compound  space group  system  method  remark  isotropic hyperfine parameter a for zirconium-91 [MHz]
C-type yttria  -  Zr incorporated on the Y sublattice complexed with a vacant Y site, charge -1, spin 1/2, on the Y site with 6 O at a mean 2.28 Å and the Y site with 6 O at a mean 2.28 Å, about C1 symmetry, nucleus: Zr with 6 O at 1.98 to 2.28 Å, part of the defect, 5.71 Å from the atom with the most spin  PBEsol on HSE06 geometries  this charge is never the stable one; the isotropic part is numerically unsure by about 3 MHz; the isotropic part lacks core polarization  -0.04
α-quartz SiO2  P3221  C on Si's site next to Zr on Si's site, charge -1, spin 1/2, about C1 symmetry, nucleus: Zr with 5 O at 1.94 to 2.13 Å, part of the defect, 3.04 Å from the atom with the most spin  HSE  a lower, rearranged state exists; the isotropic part is numerically unsure by about 3 MHz; the isotropic part lacks core polarization  -30.1
HfZrO4  Pc  Sr on Hf's site next to W on Hf's site, polar orthorhombic phase, Hf and Zr in alternate (001) planes, charge +1, spin 1/2, about C1 symmetry, nucleus: Zr with 7 O at 2.02 to 2.33 Å, 2.1 Å from the atom with the most spin  PBEsol on HSE06 geometries  this charge is never the stable one; the isotropic part is numerically unsure by about 3 MHz; the isotropic part lacks core polarization  11.0
baddeleyite (zirconium dioxide)  -  C incorporated on the O sublattice complexed with Ti incorporated on the Zr sublattice, charge +1, spin 1/2, on the O site with 3 Zr at a mean 2.09 Å, about C1 symmetry, nucleus: Zr with 7 O at 2.03 to 2.38 Å, 3.16 Å from the atom with the most spin  HSE  hardly checked against measurements for such a metal; this charge is never the stable one; the isotropic part is numerically unsure by about 3 MHz; the isotropic part lacks core polarization  -10.6
ZrSiO4  I41/amd  interstitial H, charge 0, spin 1/2, about C1 symmetry, nucleus: Zr with 8 O at 2.16 to 2.34 Å and 1 H at 2.53 Å, with the most spin  r2SCAN on HSE06 geometries  hardly checked against measurements for such a metal; this charge is never the stable one; much of the isotropic part may be the PAW potential's error; the isotropic part is numerically unsure by about 3 MHz; the orbital term is left out, and may be large; the isotropic part lacks core polarization; in a test radical the isotropic part was over 25% off the all-electron value  168